First-principles data

Formula, Symmetry, observed, Method, Remark, Result
monoclinic vaterite (CaCO₃), "C2/c, No. 15", -, HSE06, -, theoretical energy gap 7.07 eV
PNH₂F₂, "P2₁/c, No. 14", -, r²SCAN+rVV10, -, formation enthalpy -1.33 eV/atom
Rb3TmNb2O8, P-3m1, -, r2SCAN, 4f levels left out, energy above the ground-state hull 0.0 meV per atom; D_calc 4.77 g/cm^3
SmLaNa₂S₄, "P2/m, No. 10", -, r2SCAN, -, Sm–S nearest-neighbor distance 2.82 Å; La–S nearest-neighbor distance 2.88 Å; Na–S nearest-neighbor distance 2.94 Å
Pa₃LiNa₄S₈, "R3̄m, No. 166", -, r2SCAN, -, V/N 22.9 Å^3/atom
Y₃TbNa₄S₈, "R3̄m, No. 166", -, r2SCAN, -, density-of-states mass of conduction electrons 1.4 m_0; effective density of states in the conduction band at 300 K 4.1e+19 per cm³; gap to the next-higher conduction band 0.00 eV; mh 1.1 m_0; hole density-of-states effective mass 2.2 m_0; effective DOS Nv (T = 300 K) 8.4e+19 per cm³
TiU₃Tl₂O₁₂, "R3̄m, No. 166", -, r2SCAN, -, ΔE(VB1–VB2) 0.12 eV
OsRuP₄, "P2/m, No. 10", -, r²SCAN + SOC, -, r2SCAN band gap with spin-orbit coupling 0.75 eV
Al₄Au₃Ac₂Ge, "P4̄m2, No. 115", -, r2SCAN, -, Vzz(Ac) -13.1 ×10²¹ V/m²; actinium electric field gradient (EFG) asymmetry parameter 0.82; Vzz(Ge) -13.0 ×10²¹ V/m²; germanium electric field gradient (EFG) asymmetry parameter 0.00; magnitude of the Ge quadrupole coupling constant 61.7 MHz; Ge NQR frequency ν_NQR (highest line) 10.3 MHz
Ni₄Sc₃Si₄, "Immm, No. 71", -, r2SCAN, -, Ni–Si nearest-neighbor distance 2.23 Å; Sc–Si nearest-neighbor distance 2.81 Å; Sc–Ni nearest-neighbor distance 2.85 Å
AlGaNbTi, "Pmmm, No. 47", -, r2SCAN, -, elastic stiffness C11 170 GPa; elastic stiffness C12 130 GPa; elastic stiffness C13 121 GPa; elastic stiffness C22 189 GPa; elastic stiffness C23 114 GPa; elastic stiffness C33 191 GPa
C₉H₆CoN₈O₂, "C2, No. 5", -, r²SCAN+rVV10 shifted to the HSE06 gap, -, direct-transition absorption onset at α = 1 × 10⁴ cm⁻¹ 3.37 eV; theoretical absorption edge offset above Eg 0.06 eV; direct-transition absorption onset at α = 10 × 10⁴ cm⁻¹ 3.95 eV; direct optical absorption coefficient α at λ = 589 nm 0.00 per μm; limiting efficiency of a 0.5-micrometre-thick solar cell based on the direct absorption spectrum 0.9 %
RhMoTiHf, "P4mm, No. 99", -, r2SCAN, -, reflectance dip wavelength 390 nm; reflectivity at the dip 48 %
La₆SbP₂S₃, "C2/m, No. 12", -, r²SCAN+rVV10, -, plasma energy 3.44 eV; Fermi velocity vF (rms) 5.80 ×10⁵ m/s; ρ0λ product 25.3 ×10⁻¹⁶ Ω m²; lowest free-carrier plasma energy 3.11 eV; plasma frequency along the direction where it is highest 3.81 eV; figure of merit ρλ along the optimal transport axis 21.6 ×10⁻¹⁶ Ω m²
Y5GeS4, I4/m, -, r2SCAN, -, average atomic basin volume of yttrium from Bader analysis 15.5 Å³; average atomic basin volume of germanium from Bader analysis 32.6 Å³; average atomic basin volume of sulfur from Bader analysis 27.7 Å³
AlFe₃, "P2/m, No. 10", "AlFe3 (D03, Fm-3m): magnetic anisotropy constant = -0.019 MJ/m³ (80 K, ordered); AlFe3 (Fm-3m): saturation magnetisation = 1.4 T", r²SCAN + SOC, -, magnetocrystalline anisotropy constant 0.20 MJ/m³; magnetic anisotropy ΔE 0.021 meV per magnetic atom; μ₀H_a 0.29 T; κ (magnetic hardness) 0.28; theoretical maximum energy product 342 kJ/m³; spin magnetization 1.79 T
SnNiLiO₄, "Imma, No. 74", -, r²SCAN+U, -, energy above the ground-state hull 40 meV per atom; D_calc 5.36 g/cm^3; formation energy with SOC -1.664 eV/atom
KFePdO4, P2/m, -, r²SCAN+U, -, elastic stiffness C46 5.7 GPa
CoFr₂S₂, "Ibam, No. 72", -, r²SCAN+rVV10, -, Vzz(S) -3.95 ×10²¹ V/m²; sulfur electric field gradient (EFG) asymmetry parameter 0.20; magnitude of the S quadrupole coupling constant 6.63 MHz; S NQR frequency ν_NQR (highest line) 3.33 MHz
SnAuCu₄, "F4̄3m, No. 216", -, r2SCAN, -, D(EF) with spin-orbit interaction 0.37 per eV per atom
IrLiF₅, "C2/c, No. 15", -, r2SCAN, -, density-of-states mass of conduction electrons 19 m_0; effective density of states in the conduction band at 300 K 2e+21 per cm³; energy of the next same-spin conduction band above the lowest conduction band 0.00 eV; mh 5.2 m_0; hole density-of-states effective mass 17 m_0; effective DOS Nv (T = 300 K) 1.7e+21 per cm³
K₃CsSb₂O₅, "Cm, No. 8", -, r2SCAN, -, per-atom electron population of the occupied Sb(5p) states 1.8; centroid of the occupied Sb 5p PDOS (E_VBM = 0) -2.83 eV; per-atom electron population of the occupied O(2p) states 5.1; centroid of the occupied O 2p PDOS (E_VBM = 0) -1.83 eV
NiCoMn₆, "P4/mmm, No. 123", -, r2SCAN, "metallic, and in good metals electrons carry most of the heat", "Pugh's ratio B/G 1.41; longitudinal wave speed cL 5.57 km s⁻¹; S-wave velocity VS 3.37 km s⁻¹; vm 3.72 km s⁻¹; Debye temperature 475 K; κph,min 1.3 W/(m K)"
PuPa₂Cs₂Te₆, "C2/m, No. 12", -, r²SCAN+rVV10, -, electronic density of states at the Fermi level N(EF) 0.53 per eV per atom
Au₅Ag₇, "C2/m, No. 12", -, r2SCAN, -, formation enthalpy -0.04 eV/atom
GaCu₃Ni, "Cmcm, No. 63", -, r2SCAN, -, interband contribution to ε2 at 3 eV 10; interband contribution to ε2 at 5 eV 7.9
CeTlP₂S₇, "P2₁/c, No. 14", -, r²SCAN+rVV10, -, Vzz(Tl) -2.91 ×10²¹ V/m²; thallium electric field gradient (EFG) asymmetry parameter 0.78
PdHf₂Si₂, "Immm, No. 71", -, r2SCAN, -, electronic density of states at the Fermi level N(EF) 0.47 per eV per atom
Sn₃AlNb₁₂, "Pmmm, No. 47", -, r2SCAN, -, theoretical energy gap 0.00 eV
LaNiAs, I41md, -, r2SCAN, "metallic, and in good metals electrons carry most of the heat", "Pugh's ratio B/G 2.29; longitudinal wave speed cL 4.71 km s⁻¹; S-wave velocity VS 2.47 km s⁻¹; vm 2.76 km s⁻¹; Debye temperature 300 K; κph,min 0.72 W/(m K)"
CuLuCaSeS₂, "Cmcm, No. 63", -, HSE06, -, theoretical energy gap 2.12 eV
CrFe8, I4/mmm, -, r2SCAN, -, smallest iron–iron separation d_min 2.45 Å; Cr–Fe nearest-neighbor distance 2.50 Å